| crystal | space group | system | functional | mean density of states in a window of roughly ±0.4 eV centred on E_F [states/eV per atom] |
|---|---|---|---|---|
| NiAs-type MoN | P63/mmc | - | LDA | 0.488 |
| Zn14AgHf | Amm2, No. 38 | neutral V(Zn) (next to 2 Ag, 2 Hf and 7 Zn), 32 atoms/cell | PBEsol | 0.294 |